Mg3Ag2Al7 in R-3m, No. 166, neutral V_Mg center (20-fold site), 48-atom supercell, referenced to the pure elements by HSE (remark: doubtful: it includes the strain energy of another functional's geometry) → formation energy 1.04 eV